Computed values

crystal  symmetry  functional  result
monoclinic Cs$_{2}$UO$_{2}$Br$_{4}$  P2$_{1}$/c  r2SCAN+rVV10  field gradient Vzz (O) -0.31 ×10²¹ V/m²; field gradient's asymmetry (O) 0.30; quadrupole coupling size (O) 0.192 MHz; highest NQR line (O) 0.057 MHz
tetragonal MnCo$_{2}$GaC  P4/mmm  DFT (r2SCAN)  field gradient Vzz (Mn) -11.5 ×10²¹ V/m²; field gradient's asymmetry (Mn) 0.01; quadrupole coupling size (Mn) 91.8 MHz; highest NQR line (Mn) 27.5 MHz; field gradient Vzz (Co) -3.03 ×10²¹ V/m²; field gradient's asymmetry (Co) 0.41
monoclinic Ga$_{2}$AtBr  C2/m  r2SCAN+rVV10  field gradient Vzz (At) -94.3 ×10²¹ V/m²; field gradient's asymmetry (At) 0.52; field gradient Vzz (Br) -26.5 ×10²¹ V/m²; field gradient's asymmetry (Br) 0.08; quadrupole coupling size (Br) 198 MHz; highest NQR line (Br) 98.9 MHz
tetragonal Zr$_{4}$AgZn$_{3}$  P4/mmm  DFT (r2SCAN)  field gradient Vzz (Zr) 1.02 ×10²¹ V/m²; field gradient's asymmetry (Zr) 0.62; quadrupole coupling size (Zr) 4.34 MHz; highest NQR line (Zr) 1.22 MHz; field gradient Vzz (Ag) -0.01 ×10²¹ V/m²
K3Sc3US8  R-3m  r2SCAN+rVV10  field gradient Vzz (K) -2.18 ×10²¹ V/m²; field gradient's asymmetry (K) 0.56; quadrupole coupling size (K) 3.18 MHz; highest NQR line (K) 1.67 MHz; field gradient Vzz (Sc) 0.62 ×10²¹ V/m²; field gradient's asymmetry (Sc) 0.52
CdTcO4I  C2/m  DFT (r2SCAN)  field gradient Vzz (Cd) 6.67 ×10²¹ V/m²; field gradient's asymmetry (Cd) 0.26; field gradient Vzz (Tc) -1.13 ×10²¹ V/m²; field gradient's asymmetry (Tc) 0.02; quadrupole coupling size (Tc) 3.53 MHz; highest NQR line (Tc) 0.589 MHz
AgMnCr4S8  F-43m  DFT (r2SCAN)  field gradient Vzz (Ag) 0.00 ×10²¹ V/m²; field gradient Vzz (Mn) 0.00 ×10²¹ V/m²; field gradient Vzz (Cr) -1.03 ×10²¹ V/m²; field gradient's asymmetry (Cr) 0.00; quadrupole coupling size (Cr) 3.74 MHz; highest NQR line (Cr) 1.87 MHz
orthorhombic Ba$_{2}$AgSi  Amm2  DFT (r2SCAN)  field gradient Vzz (Ag) -18.3 ×10²¹ V/m²; field gradient's asymmetry (Ag) 0.04; field gradient Vzz (Si) -1.82 ×10²¹ V/m²; field gradient's asymmetry (Si) 0.72